Within r2SCAN on r2SCAN+rVV10 geometries, an isolated slab with 4 metal-atom layers built from bulk non-polar Pbcn ZrO2 in the (110) orientation (3 adsorbed H2O per face per 39 Å² surface unit cell, indices based on a 5.0 × 5.6 × 5.2 Å unit cell) (remark: not checked against measurements; the Pbcn crystal isn't quite a minimum; it may have no barrier to the lower form; some molecules are loosely bound and turn easily; sensitive to the arrangement of H; only metastable) is found to have an abs(E_vac(top face) − E_vac(bottom face)) of 0.00 eV.
a free-standing (010) film of 6 cation layers cut from monoclinic (P21/c) Hf0.5Zr0.5O2 (Hf and Zr in alternate planes, with 1 NH3 taken up on each face per 27 Å² cell) was studied in r2SCAN on r2SCAN+rVV10 geometries (remark: not checked against measurements; sensitive to the arrangement of H), where its abs(E_vac(top face) − E_vac(bottom face)) equals 0.04 eV.
Within PBEsol on r2SCAN+rVV10 geometries, a freestanding (110)-oriented tetragonal HfO2 (P42/nmc) thin film with a thickness of 6 cation layers (planes indexed using lattice constants 3.6, 3.6, 5.2 Å, surface oxygen replaced by NH, 1 on each face of the 26 Å² cell) (remark: not checked against measurements; the film left that phase as it relaxed, and what it became depends on the search; sensitive to the arrangement of H) is found to have an abs(E_vac(top face) − E_vac(bottom face)) of 0.00 eV.